At the r2SCAN meta-GGA level, a neutral tungsten vacancy (next to 2 Ti and 6 W) in intermetallic TiW7 (No. 229) (tungsten-rich, 32 atoms/cell) shows a formation energy of 4.0 eV.

At the DFT (PBEsol) level, a neutral Mo-on-Co antisite in TaMoRh3Co3 (P-6m2) (24-atom cell, from the pure elements) shows a formation energy of 0.8 eV.

At the r2SCAN meta-GGA level, a (110)-oriented surface of Mn2FeAs (manganese iron arsenide) (No. 216) (film thickness 4.0 Å) shows a density of states within about 0.2 eV of the Fermi level of 0.689 states/eV per atom, a spin polarisation near the Fermi level of -12.84 % and a largest spin moment on one atom of 3.946 μB.

At the OFR2 level, MnFe11Ir4 (Pm-3m) (remark: doubtful: it includes the strain energy of another functional's geometry) shows an energy of mixing from Fe3Ir and Mn3Ir in the Fm-3m structure of 8.905 meV/atom.

At the HSE06 hybrid DFT level, a film, in (0001) orientation, of trigermanium tetranitride (roughly 8 Å in thickness, outermost N sites occupied by Sb) shows an electron affinity of 4.3 eV.

According to DFT (PBEsol), a (001)-oriented gadolinium disulfide surface (No. 14) (film thickness 3.9 Å) has a mean distance to the nearest neighbour of 2.459 Å, a distance between the film's outermost nuclei of 2.996 Å and a shortest distance between two atoms of 2.129 Å.

According to r2SCAN meta-GGA, intermetallic BaSn3 (No. 194) (remark: doubtful) has a density of states within about 0.2 eV of the Fermi level of 0.388 states/eV per atom.

At the rVV10 level, neutral antisite chromium on the iron sublattice in CrRuFeGe (chromium ruthenium iron germanide) (No. 160) (periodic cell with 32 atoms) (remark: doubtful: the moment doesn't fit the electron count, so bands are partly filled on this k-mesh) shows a net spin moment of the cell of 0.896 μB and a largest spin moment on one atom of 1.892 μB.

At the r2SCAN meta-GGA level, AgSn2Sb (silver tin antimonide) (No. 166) shows a density of states within about 0.2 eV of the Fermi level of 0.395 states/eV per atom and a mean Fermi velocity of 10.05 10⁵ m/s.

At the DFT (PBEsol) level, a neutral native manganese interstitial in Rb2Mn3S4 (rubidium manganese sulfide) (No. 12) (36 atoms per supercell, pure elements as reference) (remark: not the ground state) shows a formation energy of 0.9 eV.

At the HSE06+D3 level, a sheet of TiSn2S6 (P-31m) (2 layers) shows an electron affinity of 6.0 eV.

According to PET-OMat-S (machine-learned potential), VNiGe (vanadium nickel germanide) (No. 11) has a bulk modulus of 167 GPa.

According to r2SCAN meta-GGA, a (100)-oriented intermetallic Mg5La2Sc surface (No. 139) (film thickness 7.5 Å) (remark: doubtful: the cell's symmetry or starting geometry may have kept it from a lower structure) has a density of states within about 0.2 eV of the Fermi level of 1.132 states/eV per atom.

According to PET-OMat-S (machine-learned potential), a lead-on-aluminum substitution (site 2 of 2) in Ga3AlAs4 (gallium aluminum arsenide) (No. 160) (substituted fraction x = 1/6) has a substitution energy of 1.8 eV.

According to GAM, a neutral nitrogen vacancy (site 1 of 8) in HfTa2Nb5N8 (hafnium tantalum niobium nitride) (No. 1) (periodic cell with 32 atoms) has a density of states within about 0.4 eV of the Fermi level of 0.286 states/eV per atom.

At the WC level, a germanium-on-silicon substitution (next to 6 Fe, 1 Mn and 6 Si) in MnFe3Si4 (manganese iron silicide) (No. 146) (substituted fraction x = 1/16) shows a density of states within about 0.4 eV of the Fermi level of 0.862 states/eV per atom, a spin polarisation near the Fermi level of -8.91 %, a net spin moment of the cell of 3.538 μB and a largest spin moment on one atom of 0.528 μB.